BaAsF [Cmcm, #63], +2% biaxial strain in the (001) plane, other dimensions held; HSEsol+SOC; E(ε) − E(0): 6.489 meV atom⁻¹; average in-plane stress (tensile positive): 2.087 GPa
MgZnO$_2$ [R3m, #160], -1.5% biaxial strain in the (0001) plane; rigid-ion Morse (force field); E(ε) − E(0): 3.962 meV atom⁻¹; average in-plane stress (tensile positive): -3.633 GPa
TeO$_2$ (tellurium dioxide) [C2, #5], +3% biaxial strain in the (100) plane, other dimensions held; DFT-PBEsol (remark: doubtful: it relaxed to a cell whose proportions differ from the given one's by over 8%); E(ε) − E(0): 7.094 meV atom⁻¹; average in-plane stress (tensile positive): 2.302 GPa
FrAgCu$_2$Se$_2$ [C2/m, #12], -1% biaxial strain in the (010) plane; DFT-PBEsol; E(ε) − E(0): 0.669 meV atom⁻¹; average in-plane stress (tensile positive): -0.371 GPa